DFT results

We ran r2SCAN meta-GGA on Ca4N2HBr (R-3m) and found that its compression modulus is 57 GPa.
We ran r2SCAN meta-GGA on YRu<sub>2</sub>Cd<sub>3</sub> (P6/mmm) and found that its compression modulus is 115 GPa.
We ran DFT (PBEsol) on Sr2AsI (R-3m) and found that its compression modulus is 29 GPa.
We ran MACE-MPA-0 (machine-learned potential) on BaCaSbH (P6<sub>3</sub>mc) and found that its compression modulus is 28 GPa.
We ran SevenNet-0 (machine-learned potential) on CoNi<sub>2</sub>Al<sub>3</sub> (P4/mmm) (using the CoNi<sub>2</sub>Ga<sub>3</sub> cell parameters) and found that its compression modulus is 153 GPa.
When RbAsI<sub>4</sub>O<sub>12</sub> (C2) is calculated with MACE-MPA-0 (machine-learned potential), the compression modulus is 11 GPa.
When Na<sub>2</sub>Mg<sub>2</sub>AsP (P-4m2) is calculated with PET-OMAD-S (machine-learned potential), the compression modulus is 42 GPa.
When AgPd<sub>7</sub>Al<sub>8</sub> (Cm) is calculated with PET-OMat-S (machine-learned potential), the compression modulus is 113 GPa.
We ran PET-OMAD-S (machine-learned potential) on Sn3Ge7C2 (Cm) (remark: doubtful: it relaxed to a cell whose proportions differ from the given one's by over 8%) and found that its compression modulus is 62 GPa.
When ZrBi (P2<sub>1</sub>3) is calculated with DFT (PBEsol), the compression modulus is 102 GPa.
When NbZrSe<sub>2</sub>Te<sub>2</sub> (C2/m) is calculated with r²SCAN+D3(BJ), the compression modulus is 33 GPa.
When Co8Pt (I4/mmm) (on the lattice of Co8Ni) is calculated with r2SCAN meta-GGA, the compression modulus is 264 GPa.